Calculated properties

LiNbO3-type FeScO3 in R3c | r²SCAN+U and HSE06 | largest longitudinal e: 1.35 C/m² | largest longitudinal d: 5.2 pC/N | largest shear d: 5.8 pC/N | size of hydrostatic d: 4.9 pC/N | largest longitudinal g: 28.1 mV m/N | largest thickness coupling k2: 3.7 %
potassium vanadium oxide (K3V5O14) in P31m | DFT (r2SCAN) | largest longitudinal e: 0.68 C/m² | largest longitudinal d: 22.1 pC/N | largest shear d: 43.2 pC/N | size of hydrostatic d: 16.3 pC/N | largest longitudinal g: 326 mV m/N | largest thickness coupling k2: 12.9 %
indium gallium telluride (InGaTe3) in Cc | r²SCAN+rVV10 and r²SCAN | largest longitudinal e: 0.24 C/m² | largest longitudinal d: 5.1 pC/N | largest shear d: 12.2 pC/N | size of hydrostatic d: 2.1 pC/N | largest longitudinal g: 46.4 mV m/N | largest thickness coupling k2: 0.9 %
La4As2O3S6 in Iba2 | DFT (r2SCAN) | largest longitudinal e: 0.13 C/m² | largest longitudinal d: 2.4 pC/N | largest shear d: 6.6 pC/N | size of hydrostatic d: 1.6 pC/N | largest longitudinal g: 20.3 mV m/N | largest thickness coupling k2: 0.2 %
In3AsSe3 in Pmn2_1 | r²SCAN+rVV10 and r²SCAN | largest longitudinal e: 0.28 C/m² | largest longitudinal d: 6.7 pC/N | largest shear d: 15.0 pC/N | size of hydrostatic d: 1.3 pC/N | largest longitudinal g: 68.4 mV m/N | largest thickness coupling k2: 1.3 %
LaSi3N5 in P2_12_12_1 | DFT (r2SCAN) | largest longitudinal e: 0.44 C/m² | largest longitudinal d: 2.1 pC/N | largest shear d: 4.8 pC/N | size of hydrostatic d: 0.0 pC/N | largest longitudinal g: 15.9 mV m/N | largest thickness coupling k2: 0.4 %
Ca4YO(BO3)3 in Cm | DFT (r2SCAN) | largest longitudinal e: 0.86 C/m² | largest longitudinal d: 7.0 pC/N | largest shear d: 12.5 pC/N | size of hydrostatic d: 2.7 pC/N | largest longitudinal g: 68.0 mV m/N | largest thickness coupling k2: 4.0 %
beryllium cadmium tin arsenide (BeCdSn2As4) in I-42m | r²SCAN+rVV10 and r²SCAN | largest longitudinal e: 0.02 C/m² | largest longitudinal d: 0.3 pC/N | largest shear d: 2.0 pC/N | size of hydrostatic d: 0.0 pC/N | largest longitudinal g: 1.9 mV m/N | largest thickness coupling k2: 0.0 %
RbGe3TaO9 in P-6c2 | DFT (r2SCAN) | largest longitudinal e: 0.02 C/m² | largest longitudinal d: 0.2 pC/N | largest shear d: 0.4 pC/N | size of hydrostatic d: 0.0 pC/N | largest longitudinal g: 3.0 mV m/N | largest thickness coupling k2: 0.0 %
KLaSi(CN2)4 in P2_12_12 | DFT (r2SCAN) | largest longitudinal e: 0.04 C/m² | largest longitudinal d: 0.4 pC/N | largest shear d: 3.6 pC/N | size of hydrostatic d: 0.0 pC/N | largest longitudinal g: 6.5 mV m/N | largest thickness coupling k2: 0.1 %
zinc manganese chromium selenide (ZnMnCr4Se8) in F-43m | r²SCAN and HSE06 | largest longitudinal e: 0.04 C/m² | largest longitudinal d: 0.4 pC/N | largest shear d: 0.8 pC/N | size of hydrostatic d: 0.0 pC/N | largest longitudinal g: 4.6 mV m/N | largest thickness coupling k2: 0.0 %
La4O4S3 in Amm2 | DFT (r2SCAN) | largest longitudinal e: 0.43 C/m² | largest longitudinal d: 11.8 pC/N | largest shear d: 30.0 pC/N | size of hydrostatic d: 0.1 pC/N | largest longitudinal g: 68.0 mV m/N | largest thickness coupling k2: 0.9 %
Li2ZnGeO4 in Pmn2_1 | DFT (r2SCAN) | largest longitudinal e: 0.91 C/m² | largest longitudinal d: 8.3 pC/N | largest shear d: 11.9 pC/N | size of hydrostatic d: 0.3 pC/N | largest longitudinal g: 112 mV m/N | largest thickness coupling k2: 7.5 %
RbAg3Cd(CN)6 in P312 | DFT (r2SCAN) | largest longitudinal e: 0.06 C/m² | size of hydrostatic d: 0.0 pC/N | largest thickness coupling k2: 0.4 %
Pd2OF3 in Pm | PBEsol+U | largest longitudinal e: 0.25 C/m² | largest longitudinal d: 2.6 pC/N | largest shear d: 6.9 pC/N | size of hydrostatic d: 1.7 pC/N | largest longitudinal g: 22.7 mV m/N | largest thickness coupling k2: 0.3 %
Cd3Te2Se in Cc | r²SCAN+rVV10 and r²SCAN | largest longitudinal e: 0.15 C/m² | largest longitudinal d: 3.7 pC/N | largest shear d: 6.5 pC/N | size of hydrostatic d: 0.1 pC/N | largest longitudinal g: 39.7 mV m/N | largest thickness coupling k2: 0.3 %
alpha-Ge3N4 | DFT (r2SCAN) | largest longitudinal e: 0.16 C/m² | largest longitudinal d: 0.5 pC/N | largest shear d: 0.8 pC/N | size of hydrostatic d: 0.3 pC/N | largest longitudinal g: 6.3 mV m/N | largest thickness coupling k2: 0.1 %
SrSi7N10 in Pc | DFT (r2SCAN) | largest longitudinal e: 1.20 C/m² | largest longitudinal d: 4.0 pC/N | largest shear d: 4.2 pC/N | size of hydrostatic d: 4.9 pC/N | largest longitudinal g: 17.8 mV m/N | largest thickness coupling k2: 2.2 %
La5Y3O12 in I212121 | DFT (r2SCAN) | largest longitudinal e: 0.04 C/m² | largest longitudinal d: 0.4 pC/N | largest shear d: 1.1 pC/N | size of hydrostatic d: 0.0 pC/N | largest longitudinal g: 2.6 mV m/N | largest thickness coupling k2: 0.0 %
Sr3Fe3SbSi2O14 in P321 | r²SCAN+U and HSE06 | largest longitudinal e: 0.52 C/m² | largest longitudinal d: 10.6 pC/N | largest shear d: 21.5 pC/N | size of hydrostatic d: 0.0 pC/N | largest longitudinal g: 85.6 mV m/N | largest thickness coupling k2: 1.8 %
copper magnesium tin telluride (Cu2MgSnTe4) in I-42m | r²SCAN+rVV10 and r²SCAN | largest longitudinal e: 0.05 C/m² | largest longitudinal d: 1.0 pC/N | largest shear d: 2.6 pC/N | size of hydrostatic d: 0.0 pC/N | largest longitudinal g: 8.1 mV m/N | largest thickness coupling k2: 0.0 %
CoAl3O6 in R3 | r²SCAN+U | largest longitudinal e: 0.35 C/m² | largest longitudinal d: 0.9 pC/N | largest shear d: 1.6 pC/N | size of hydrostatic d: 0.5 pC/N | largest longitudinal g: 11.0 mV m/N | largest thickness coupling k2: 0.3 %
Ag2AlBSe4 in I-4 | DFT (r2SCAN) | largest longitudinal e: 0.32 C/m² | size of hydrostatic d: 0.0 pC/N | largest clamped film e31f: 0.55 C/m²
strontium gold tin sulfide (SrAu2SnS4) in I222 | r²SCAN+rVV10 and r²SCAN | largest longitudinal e: 0.49 C/m² | size of hydrostatic d: 0.0 pC/N | largest thickness coupling k2: 4.6 % | largest clamped film e31f: 1.13 C/m² | largest harvesting figure: 7.8 GPa